Computed values

We ran PBE on the (111) surface of Mg2Si (Fm-3m) (7.3 Å film) and found that its ionization energy is 3.40 eV.
We ran LDA on the (11-20) surface of potassium scandium oxide (KScO2) (R-3m, rhombohedral) (d_slab = 4.8 Å) and found that its surface energy is 1.49 J/m2.
When a (010) film of tantalum tungsten silicide (TaWSi4) (~8 Å slab cut parallel to the {001} planes of the tetragonal parent structure) is calculated with PBEsol, the lattice constant a is 4.566 Å, the lattice constant b is 4.569 Å, the mean distance to the nearest neighbour is 2.534 Å and the height between the outermost atoms is 6.376 Å.
When the (001) surface of Ge2Si3 (C2/m) (5.3 Å film, hydrogen-capped) is calculated with PBEsol, the electron affinity is 3.12 eV.
When a neutral Lu-on-Re antisite in LuReNiAl (F-43m) (32-atom cell, from the pure elements) is calculated with PET-OMat-S (machine-learned potential), the formation energy is -0.63 eV.
We ran HSE06@PBE on the (11-20) surface of cadmium zinc telluride (CdZnTe2) (P3m1, trigonal) (d_slab = 4.5 Å) and found that its ionization energy is 6.12 eV.
When the (11-20) surface of AlCu intermetallic (R-3m, rhombohedral) (d_slab = 8.2 Å) is calculated with PBEsol, the work function is 4.52 eV.
When Hf2SnGeO8 (Immm, orthorhombic) is calculated with r2SCAN, the mean electron effective mass is 0.34 m_e.